DFT results

formula & space group & method & calculated energy gap [eV] \\
\hline
CuBaSi$_2$P$_3$ & P2$_1$/m, monoclinic & HSE06 & 1.0 \\
NaLi2TaS4 & I-42m & r2SCAN & 3.0 \\
Be$_2$SrK$_2$H$_8$ & R$\bar{3}$m, rhombohedral & HSE06 & 5.5 \\
AlAg$_2$IO$_6$ & R3, rhombohedral & r2SCAN & 0.9 \\
Li2ZrF6 & C2/c & HSE06 & 8.0 \\
Al$_3$CuNi & P3m1, trigonal & r2SCAN & 0.0 \\
RhCs$_3$ClF$_5$ & P2$_1$/m, monoclinic & HSE06 & 4.3 \\
sulvanite-type copper tantalum telluride & - & PBE & 1.1 \\
IrSbS & Pca2$_1$, orthorhombic & HSE06 & 1.8 \\
CaSb$_2$Se$_2$S$_2$ & R$\bar{3}$m, rhombohedral & HSE06 & 1.0 \\
SrCaPb & Pnma & HSE06 with spin-orbit coupling & 0.4 \\
ScTeCl & Pmmn, orthorhombic & HSE06 & 1.1 \\